Crystal  Method  Remark  Result
tetragonal AgAlSe<sub>2</sub>(101) on top of cubic GaP(100)  r2SCAN+rVV10  -  work of separation W<sub>sep</sub> 0.794 J/m2; shortest nearest-neighbor distance across the interface 2.32 Å; potential step due to the interface dipole 0.485 eV
bct In(001)/K2NiF4-type Ba<sub>2</sub>ZrS<sub>4</sub>(001)  r2SCAN+rVV10 with HSE06 band edges  this method failed a lab check: a barrier's change between two metals on one substrate  Schottky barrier Φ<sub>n</sub> -0.415 eV; Schottky barrier Φ<sub>p</sub> 1.78 eV
I4/mmm ZrAl3(001) on P-4m2 InGaSb2(001) [zincblende (100)]  r2SCAN+rVV10 with HSE06 band edges  this method failed a lab check: a barrier's change between two metals on one substrate  Schottky barrier Φ<sub>n</sub> 0.127 eV; Schottky barrier Φ<sub>p</sub> -0.0149 eV
orthorhombic InPO<sub>4</sub>(010) on top of rhombohedral MgCN<sub>2</sub>(01-12)  r2SCAN+rVV10  -  work of separation W<sub>sep</sub> 1.22 J/m2; shortest nearest-neighbor distance across the interface 1.99 Å; potential step due to the interface dipole 1.22 eV